DFT results

transition-state theory on CCSD(T)//PBE0-D3(BJ) gives the gas-phase reaction SnCl3(NEtMe) → SnCl3(NHMe) + C2H4 (remark: not checked against measurements) a decadic logarithm of k∞ in s⁻¹ at a temperature of 200 °C of -16.9, a decadic logarithm of k∞ in s⁻¹ at a temperature of 300 °C of -11.6 and a decadic logarithm of k∞ in s⁻¹ at a temperature of 400 °C of -7.9.

PBEsol on r2SCAN geometries predicts that a neutral C vacancy in TiC (Fm-3m) (rich limits set by the pure elements or spontaneous vacancies, ignoring other compounds) (remark: not checked against measurements) has a defect formation energy (Ti-rich) of 0.00 eV and a defect formation energy (C-rich) of 0.67 eV.

r²SCAN gives a Ga atom (bonded to 4 O; 3.90 Å from the defect) at interstitial H (charge -1; as H on metal; nearest metals In at 1.9 Å, In at 2.0 Å, Zn at 3.3 Å, Zn at 3.3 Å and Ga at 3.3 Å) in amorphous-phase InGaZnO4 (remark: not checked against measurements; a learned potential made the glass; usually not the lowest form at this charge; without the cell's charged background, about 0.2 eV higher per unit of positive charge; with the core hole its sign may differ) an initial-state Ga 1s binding energy relative to the average for gallium in the defect-free film of 0.10 eV and an initial-state contribution to the Ga 1s binding energy shift, referenced to the same atom with no defect present of 0.08 eV.

ωB97M-V//r2SCAN+rVV10 predicts that the reaction ZrCl2* + F* + HCl(g) → ZrCl3* + HF(g) at a top Zr atom (originally bonded to 6 F) on amorphous ZrF4 (1.39 nm² cell) (remark: not checked against measurements; a state may be metastable; one site of one small amorphous model) has a reaction energy of the ligand's uptake of 0.76 eV.

ωB97M-V//PBE0-D3(BJ) predicts that the gas-phase reaction WO2Br2 + H2 → WO2HBr + HBr (remark: not checked against measurements) has a reaction enthalpy at 298 K of 113.0 kJ/mol, a free energy change ΔG for the reaction at 298 K, 1 bar of 102 kJ/mol, a free energy change ΔG for the reaction at 500 K, 1 bar of 95 kJ/mol and a free energy change ΔG for the reaction at 700 K, 1 bar of 88 kJ/mol.

transition-state theory with Eckart tunneling on PW6B95-D3(BJ)//ωB97X-D3(BJ) gives the gas-phase oxidative addition Ru(chd)(CO)2 + NH3 → RuH(NH2)(chd)(CO)2 (chd: 1,3-cyclohexadiene) (remark: the same calculation in ωB97M-V missed its lab check on rates; part of the path wasn't followed, so the barrier may be higher; may be far slower at low pressure) a log10 k at 100 °C (high-pressure limit, k in cm³ molecule⁻¹ s⁻¹) of -28.9, a log10 k at 200 °C (high-pressure limit, k in cm³ molecule⁻¹ s⁻¹) of -25.7, a log10 k at 300 °C (high-pressure limit, k in cm³ molecule⁻¹ s⁻¹) of -23.5 and a log10 k at 400 °C (high-pressure limit, k in cm³ molecule⁻¹ s⁻¹) of -22.0.

PBEsol on r2SCAN+rVV10 geometries predicts that yttrium replacing hafnium paired with a vacancy of oxygen at the 180-degree domain wall on (010) in polar orthorhombic (Pca21) Hf0.5Zr0.5O2 (tetragonal pattern maintained, in-register polar layers, cation planes alternating along the c axis, defect charge +1, sites (0, 0, 0) and (0.25, -0.25, 0.25) in nonpolar parent coordinates, O site with CN = 3, DW area per defect 53 Å², DW motion keeping each O in its cation tetrahedron) (remark: not checked against measurements; the wall slides freely from some places; a well on the path isn't counted; uncorrected for its images' field, which can attract the wall) has an overall energy barrier for the domain wall to pass the defect, easier direction of 0.575 eV and a highest overall energy barrier for domain-wall motion past the defect in the harder direction of 0.665 eV.

rev-vdW-DF2//r2SCAN+rVV10 gives the reaction Ru(dmbd)(CO)3 → Ru(dmbd)(CO)2* + CO* (Ru(dmbd)(CO)3 = tricarbonyl(2,3-dimethylbutadiene)ruthenium) at a full inhibitor layer of butanal (bound by butanal → C4H7O* + ½ H2; 5.6 per nm²) on clean (100)-oriented TiN surface (1.78 nm² periodic slab model) (remark: not checked against measurements; a higher saddle may lie on the way; from a constrained structure, not a true saddle; the inhibitors move aside, over an unknown barrier; the true top may be higher) a transition-state energy relative to the separated reactants of 2.76 eV, an E_a from the adsorbed state of 3.33 eV and a ΔE‡ shift of the TS level by the inhibitor (inhibited − uninhibited, best site on each) of 3.32 eV.

LAK + Boltzmann transport with a constant relaxation time predicts that Y3Au2 (P4/mbm) (r2SCAN structure) (remark: the same calculation in r2SCAN missed its lab check on Hall coefficients for a constant mean free path) has an initial slope dρ_H/dB of the ordinary Hall resistivity for B ∥ a at 295 K (negative if electron-like) of -5.00 ×10⁻¹⁰ m³/C, a R_H (ordinary, B → 0, B ∥ c, T = 295 K, negative if electron-like) of 12.4 ×10⁻¹⁰ m³/C and a direction-averaged initial slope dρ_H/dB of the ordinary Hall resistivity at 295 K (negative if electron-like) of 0.793 ×10⁻¹⁰ m³/C.

scalar-relativistic ωB97M-V predicts that an isolated pair of neutral Fe and Nb atoms (lowest electronic state found, head-on collision, by centre-of-mass energy) (remark: not checked against measurements) has a minimum internuclear distance at a collision energy of 1000 eV of 0.594 Å and a minimum internuclear distance at a collision energy of 3000 eV of 0.4131 Å.

r2SCAN ΔSCF gives a Ga atom (with a share of the trapped electrons; neighbours O at 1.84, 1.90 and 1.96 Å; nearest metal Ga at 2.46 Å; 4.71 Å from the defect) at an O vacancy holding one H (charge -1; as H on metal; the missing O was bonded to 3 Ga; nearest metals Ga at 1.7 Å, Ga at 1.8 Å, Ga at 2.5 Å, Ga at 3.0 Å and Ga at 3.7 Å) in amorphous-phase Ga2O3 (remark: not checked against measurements; a learned potential made the glass; metals trap two of the electrons, and in HSE06 such forms are almost never as stable as charge +1; without the cell's charged background, about 0.2 eV higher per unit of positive charge) a core-electron binding energy shift ΔCEBE of Ga 2p from the Ga mean in the defect-free film of -0.43 eV.

transition-state theory on rev-vdW-DF2//r2SCAN+rVV10 predicts that dicarbonyl(cyclopentadienyl)(ethyl)ruthenium adsorbed on clean (111) surface of platinum (1.07 nm² periodic slab model) (remark: this method missed its lab check on desorption; its electronic state is in doubt) has an Arrhenius E_des for intact molecular desorption at 250 °C of 2.07 eV, a 150 °C rate constant for desorption as the intact molecule, as log10(k/s⁻¹) of -5.3, a 250 °C rate constant for desorption as the intact molecule, as log10(k/s⁻¹) of -0.6, a 350 °C rate constant for desorption as the intact molecule, as log10(k/s⁻¹) of 2.6 and a 450 °C rate constant for desorption as the intact molecule, as log10(k/s⁻¹) of 4.9.

scalar-relativistic CCSD(T) gives the Ne–La pair (neutral atoms, isolated) (lowest potential curve found, separated-atom asymptote set to zero) (remark: not checked against measurements) an interaction potential at an internuclear distance of 0.2 Å of 9911.9 eV, an interaction potential at an internuclear distance of 0.25 Å of 6098.6 eV, an interaction potential at an internuclear distance of 0.3 Å of 4045.3 eV, an interaction potential at an internuclear distance of 0.35 Å of 2805.4 eV, an interaction potential at an internuclear distance of 0.4 Å of 1980.8 eV and an interaction potential at an internuclear distance of 0.45 Å of 1428.3 eV.

HSE06 ΔSCF on r2SCAN geometries gives the point defect As_Zr in monoclinic zirconium oxide (charge +1, atom: O with 3 Zr at 2.05 to 2.11 Å, 3.0 Å from the defect) (remark: such values missed their lab check) an O 1s core-level shift relative to the same site in the perfect crystal of -0.54 eV and an O 1s core-level shift with respect to the site-averaged pristine bulk value of -0.29 eV.

rev-vdW-DF2 gives CH3C adsorbed on Si/Ti-terminated C54-TiSi2(131) (axes a < b < c) (remark: this method missed its lab check) a formation energy ΔE_f with respect to gaseous CH4 and H2 of 1.32 eV.

scalar-relativistic r2SCAN gives the Mo–Tc pair (neutral atoms, isolated) (energetically most favorable electronic state identified) an E_HOMO at R = 1.3 Å of -3.27 eV, an E_HOMO at R = 1.4 Å of -3.12 eV, an E_HOMO at R = 1.5 Å of -2.98 eV, an E_HOMO at R = 1.6 Å of -3.03 eV, an E_HOMO at R = 1.8 Å of -3.38 eV and an E_HOMO at R = 2 Å of -3.36 eV.

r2SCAN+rVV10 gives the point defect Si_Sb in zinc-blende gallium(III) antimonide a Bader charge on Si for defect charge state q = -1 of -0.19 e.

LAK ΔSCF on r2SCAN geometries gives a Ga atom (neighbours O at 1.82, 1.89, 1.94 and 2.19 Å; H at 1.68 Å; nearest metal Zn at 3.03 Å; 1.68 Å from the defect) at an O vacancy holding one H (charge -1; as H on metal; the missing O was bonded to 2 In and 1 Ga; nearest metals Ga at 1.7 Å, In at 2.1 Å, Zn at 2.7 Å, In at 3.4 Å and Zn at 3.5 Å) in amorphous In-Ga-Zn oxide (In:Ga:Zn = 4:2:3) (remark: not checked against measurements; a learned potential made the glass; it may ionize in a larger cell; metals trap two of the electrons, and in HSE06 such forms are almost never as stable as charge +1; includes a lasting rearrangement of the glass; without the cell's charged background, about 0.2 eV higher per unit of positive charge) a core-electron binding energy shift ΔCEBE of Ga 2p from the Ga mean in the defect-free film of 0.10 eV.

rev-vdW-DF2 predicts that the surface reaction MoO2(NH3)Br(ads) → MoO2(NH3)(ads) + Br(ads) on the Mo/N-terminated (001) plane of β-Mo2N (remark: this method puts whole depositions too far uphill) has a ΔE of reaction with adsorbates at infinite separation of -0.53 eV.

scalar-relativistic r2SCAN predicts that the Kr–Te pair (neutral atoms, isolated) (lowest potential curve found, separated-atom asymptote set to zero) (remark: not checked against measurements) has an interaction potential at an internuclear distance of 0.7 Å of 948.0 eV, an interaction potential at an internuclear distance of 0.8 Å of 577.7 eV, an interaction potential at an internuclear distance of 0.9 Å of 361.4 eV, an interaction potential at an internuclear distance of 1 Å of 235.5 eV, an interaction potential at an internuclear distance of 1.1 Å of 158.7 eV and an interaction potential at an internuclear distance of 1.2 Å of 109.0 eV.

rev-vdW-DF2//r2SCAN+rVV10 gives the reaction O-H* + O-InMe2* → (O)2InMe* + CH4 (later ligand exchange; following O-H* + InMe3 → O-InMe2* + CH4; the grafted In is bonded to one O and one OH of the surface) on hydroxyl-terminated α-Al2O3(0001), 15.3 bridging OH per nm² (1.37 nm² simulation cell) (remark: r2SCAN+rVV10 missed its lab check on barriers) a reaction barrier of 0.96 eV and a barrier for the back reaction of the adsorbed products of 1.54 eV.

B2GP-PLYP-D3(BJ)//ωB97X-D3(BJ) predicts that the gas-phase ion-pair formation e⁻ + AlH(tBu) → Al(tBu)⁺ + H⁻ + e⁻ (remark: not checked against measurements) has a 0 K thermochemical limit for the reaction of 8.37 eV.

B2GP-PLYP-D3(BJ)//ωB97X-D3(BJ) predicts that gas-phase TiF2Cl2 fragmenting into TiFCl2 and atomic fluorine (remark: not checked against measurements) has a bond dissociation energy at 0 K of 5.55 eV.

rev-vdW-DF2 predicts that the step in which adsorbed AlH(CH3)2Cl and adsorbed RuCl(CO)3 react to give adsorbed Ru(CH3)Cl(CO)3 and adsorbed AlH(CH3)Cl on Al-terminated RuAl(100) (remark: this method missed its lab check) has an E_TS − E_IS, with the reactants adsorbed separately as the initial state of 1.82 eV.